Simulation summary

rev-vdW-DF2 run on dissociation of adsorbed CH3CH(CH3)OH into adsorbed CH3CH(CH3)O and H on the Ru(0001) surface precovered with 1.9 MeCp ligands per nm², simulation cell of 1.59 nm² in the surface plane finished: length of the breaking O-H bond in the transition state = 1.41 Å, imaginary frequency of the transition state (magnitude, rigid slab) = 1082 1/cm, total net Bader charge of the adsorbed species in the TS geometry = -0.40 e, ZPE correction to the forward barrier = -0.23 eV